Hf$_3$Pt$_5$ (space group P4/mmm) by r²SCAN -> worst-axis ρ$_{0λ}$ 23.3 ×10⁻¹⁶ Ω m²